Compound  Symmetry  Method  Magnetic moment [μ_B/atom]  measured
full-Heusler MnCo2Ge  -  DFT-LDA  1.25  saturation moment per atom 1.27 μB (magnetisation measurement)
D03 Fe3Ga  Fm-3m  PBEsol+SOC  1.48  -
WV3S4Te4  P-6m2  DFT-LDA  0.09  -
Cr1 N4 Ti1 V2  Cmmm, #65  r2SCAN meta-GGA  0.71  -